Computed values

When orthorhombic VCoS2 in No. 62 is calculated with DFT (r2SCAN), the plasma energy is 1.66 eV, the RMS Fermi velocity is 2.09 ×10⁵ m/s, the λ × ρ0 is 40.0 ×10⁻¹⁶ Ω m², the lowest free-carrier plasma energy is 0.62 eV, the maximum plasma energy ħω_p is 2.66 eV and the electrical resistivity times electron mean free path (ρ·λ) for transport along the best axis is 15.3 ×10⁻¹⁶ Ω m².
When K2NiF4-type Ca2SiO4 in I4/mmm is calculated with r2SCAN shifted to the HSE06 gap, the direct absorption onset at α = 1 μm⁻¹ is 7.03 eV, the theoretical blueshift of the absorption onset from the bandgap is 0.90 eV, the direct absorption onset at α = 10 μm⁻¹ is 7.45 eV, the α_dir(589 nm) is 0.00 per μm and the ideal PCE at 0.5 μm absorber thickness (direct transitions only) is 0.0 %.
When tetragonal PdRuZr6 in No. 139 is calculated with DFT (r2SCAN), the E_f is -0.32 eV/atom.
We ran DFT (r2SCAN) on cubic BiNiZr in No. 216 and found that its colour parameter L* is 74, its CIELAB a* (+ red, − green) is -4, its CIE b* is -1 and its CIELAB chroma C* is 4.
When monoclinic ReNClF5 in No. 11 is calculated with r2SCAN+rVV10, the rhenium electric field gradient (Vzz) is -43.1 ×10²¹ V/m², the EFG asymmetry (Re) is 0.02, the magnitude of e²qQ/h at the Re site is 2023 MHz, the Re NQR frequency ν_NQR (highest line) is 607 MHz, the nitrogen electric field gradient (Vzz) is 3.14 ×10²¹ V/m² and the EFG asymmetry (N) is 0.01.
When tetragonal ordered K3OI0.5Br0.5 in No. 123 is calculated with r2SCAN+rVV10, the splitting of the top two valence bands is 0.00 eV.
When rhombohedral Cu3MgCa2 in No. 166 is calculated with DFT (r2SCAN), the Bader volume averaged over Ca sites is 14.8 Å³, the Bader volume averaged over Mg sites is 9.4 Å³ and the Bader volume averaged over Cu sites is 25.7 Å³.
We ran r2SCAN+rVV10 on monoclinic Na2GeO2(OH)2·5H2O in No. 4 and found that its average electron effective mass is 0.54 m_e.
We ran DFT (r2SCAN) on rhombohedral Co3La2Ge in No. 166 and found that its Bader volume averaged over La sites is 20.6 Å³, its Bader volume averaged over Co sites is 16.3 Å³ and its Bader volume averaged over Ge sites is 21.1 Å³.
We ran hybrid DFT (HSE06) on tetragonal CoLaAs2 in No. 129 and found that its theoretical VBM–CBM gap is 0.00 eV.
We ran DFT (r2SCAN) on TiAuZn in P-62m and found that its 3d-projected electron count per Ti site in the occupied bands is 3.0, its DOS-weighted average of E − EF over occupied Ti 3d states is -1.65 eV, its 5d-projected electron count per Au site in the occupied bands is 9.6, its DOS-weighted average of E − EF over occupied Au 5d states is -5.39 eV, its 3d-projected electron count per Zn site in the occupied bands is 10 and its DOS-weighted average of E − EF over occupied Zn 3d states is -7.40 eV.
We ran DFT (r2SCAN) on Ca3Cu4Al4 in I-43m and found that its 3d-projected electron count per Cu site in the occupied bands is 9.8, its DOS-weighted average of E − EF over occupied Cu 3d states is -3.50 eV, its 3p-projected electron count per Al site in the occupied bands is 2.9 and its DOS-weighted average of E − EF over occupied Al 3p states is -2.81 eV.